Computed values

Task: estimate the PET-OMAD-S (machine-learned potential) result for SiGe (space group Pmma) (-3% biaxial strain in the (100) plane, other dimensions held).
Answer: min. optical phonon freq. at Γ (imag. as negative) 77.04 cm-1

Task: estimate the PET-OMat-S (machine-learned potential) result for Pb4HgSe5 (space group I4/mmm).
Answer: min. optical phonon freq. at Γ (imag. as negative) -34.96 cm-1

Task: estimate the PET-OMat-S (machine-learned potential) result for InAlPSb (space group Pmm2, No. 25).
Answer: min. optical phonon freq. at Γ (imag. as negative) 65.17 cm-1

Q: What does rev-vdW-DF2 give for marcasite-type RuSb2 (+2% biaxial strain in the (001) plane)?
A: The min. optical phonon freq. at Γ (imag. as negative) is 85.45 cm-1.